{"compound": "hydrogenated amorphous silicon, with 10% H", "method": "DFT (r2SCAN)", "remark": "a learned potential made the glass", "low-frequency dielectric constant": 13.69, "ε_∞": 13.16}